crystal & symmetry & system & theory & remark & result \\
\hline
AlGa3P4 & P-43m & neutral Al-on-P antisite, 32-atom cell & PBE & doubtful: the moment doesn't fit the electron count, so bands are partly filled on this k-mesh & net magnetic moment of the simulation cell (spin only) 0.883 Bohr magnetons; maximum local spin moment 0.088 Bohr magnetons \\
geikielite (MgTiO3) & R-3 & Nb substituting for Ti, 25% Nb & r2SCAN+rVV10 & - & net magnetic moment of the simulation cell (spin only) 1 Bohr magnetons; maximum local spin moment 0.422 Bohr magnetons \\
Ti5SiN8 & I-4, tetragonal & neutral Li at an interstitial site (Li(i)), 28 atoms/cell & revPBE & doubtful & net magnetic moment of the simulation cell (spin only) 0.000 Bohr magnetons; maximum local spin moment 0.000 Bohr magnetons \\
HfSe2 & - & neutral Hf vacancy (VHf) in a sheet, biaxial strain ε∥ = +1%, cell size 36 atoms & PBEsol & doubtful: the moment doesn't fit the electron count, so bands are partly filled on this k-mesh & net magnetic moment of the simulation cell (spin only) 1.5 Bohr magnetons; maximum local spin moment 0.106 Bohr magnetons \\
calcite-type ScBO3 & R-3c & Sn substituting for Sc, 25% Sn & LDA & - & net magnetic moment of the simulation cell (spin only) 0.933 Bohr magnetons; maximum local spin moment 0.541 Bohr magnetons \\
GeSSe & - & substitutional As impurity at the Se site (AsSe) in a sheet, 1 out of 12 & LDA & doubtful & net magnetic moment of the simulation cell (spin only) 0.402 Bohr magnetons; maximum local spin moment 0.034 Bohr magnetons \\
B2 CoFe & Pm-3m, cubic & neutral Fe antisite on the Co site (FeCo), 32 atoms/cell & PBEsol & - & net magnetic moment of the simulation cell (spin only) 71.54 Bohr magnetons; maximum local spin moment 2.703 Bohr magnetons \\
ScAl5N6 & C2/m, monoclinic & substitutional C impurity at the N site (CN) (site 2 of 2), 1 out of 18 & r2SCAN & doubtful: the moment doesn't fit the electron count, so bands are partly filled on this k-mesh & net magnetic moment of the simulation cell (spin only) 0.860 Bohr magnetons; maximum local spin moment 0.237 Bohr magnetons \\
kieserite-type H2FeSO5 & - & neutral Fe antisite on the S site (FeS), 36 atoms/cell & PBEsol & not the ground state & net magnetic moment of the simulation cell (spin only) 24 Bohr magnetons \\
Li2BiNbO6 & R-3 & Zr substituting for Nb, 1 in 4 & r2SCAN & - & net magnetic moment of the simulation cell (spin only) 1 Bohr magnetons; maximum local spin moment 0.062 Bohr magnetons \\
ilmenite-type MnTiO3 & - & substitutional In impurity at the Ti site (InTi), 1 out of 8 & r2SCAN & - & net magnetic moment of the simulation cell (spin only) 1 Bohr magnetons; maximum local spin moment 4.436 Bohr magnetons \\
GeSi5N8 & Pm, monoclinic & neutral Si vacancy (VSi) (site 2 of 5), 28 atoms/cell & r2SCAN & - & net magnetic moment of the simulation cell (spin only) 4 Bohr magnetons; maximum local spin moment 0.705 Bohr magnetons \\
MgZnO2 & P3m1 & neutral Zn vacancy, under +2% of biaxial strain in the (0001) plane, 36-atom cell & optB88-vdW+U & - & net magnetic moment of the simulation cell (spin only) 2 Bohr magnetons; maximum local spin moment 0.254 Bohr magnetons \\
ScBi2AlO6 & R-3, rhombohedral & substitutional Sn impurity at the Bi site (SnBi), 1 out of 8 & PBE & - & net magnetic moment of the simulation cell (spin only) 1 Bohr magnetons; maximum local spin moment 0.486 Bohr magnetons \\
WMoSe3Te & P3m1, trigonal & neutral Te antisite on the W site (TeW), 24 atoms/cell & PBE+D3(BJ) & doubtful & net magnetic moment of the simulation cell (spin only) 0.345 Bohr magnetons; maximum local spin moment 0.115 Bohr magnetons \\
GeSb2S4 & R3m & Ti substituting for Sb (site 1 of 2), 1 in 8 & LDA & doubtful & net magnetic moment of the simulation cell (spin only) 0.001 Bohr magnetons; maximum local spin moment 0.001 Bohr magnetons \\
NaSbTe2 & R-3m, rhombohedral & neutral Cu at an interstitial site (Cu(i)), 28 atoms/cell & PBE0 & doubtful & net magnetic moment of the simulation cell (spin only) 1 Bohr magnetons \\
RuAsP & Pmn21, orthorhombic & substitutional Re impurity at the Ru site (ReRu), 1 out of 8 & LDA & doubtful & net magnetic moment of the simulation cell (spin only) 0.096 Bohr magnetons; maximum local spin moment 0.040 Bohr magnetons \\
tetragonal PbTiO3 & - & substitutional Bi impurity at the Ti site (BiTi), 12.5% Bi doping & LDA & - & net magnetic moment of the simulation cell (spin only) 1 Bohr magnetons; maximum local spin moment 0.223 Bohr magnetons \\
Hf2ZrTiO8 & Pmm2, orthorhombic & substitutional F impurity at the O site (FO) (site 2 of 6), 1 out of 16 & PBE+U & - & net magnetic moment of the simulation cell (spin only) 1 Bohr magnetons; maximum local spin moment 0.641 Bohr magnetons \\
BiSbTe3 & - & neutral Te-on-Bi antisite in a sheet, 35-atom cell & LDA & doubtful & net magnetic moment of the simulation cell (spin only) 0.001 Bohr magnetons; maximum local spin moment 0.000 Bohr magnetons \\
GeSi2N4 & Imma & neutral Si vacancy (6-fold site), 28-atom cell & PBEsol & doubtful & net magnetic moment of the simulation cell (spin only) 0.353 Bohr magnetons; maximum local spin moment 0.057 Bohr magnetons \\
Mg2ZnO3 & P-3m1, trigonal & substitutional Sb impurity at the Zn site (SbZn), 1 out of 6 & r2SCAN & doubtful & net magnetic moment of the simulation cell (spin only) 0.125 Bohr magnetons; maximum local spin moment 0.009 Bohr magnetons \\
TiO2-II & Pbcn & Ga substituting for Ti, 25% Ga & PBEsol & - & net magnetic moment of the simulation cell (spin only) 1 Bohr magnetons; maximum local spin moment 0.303 Bohr magnetons \\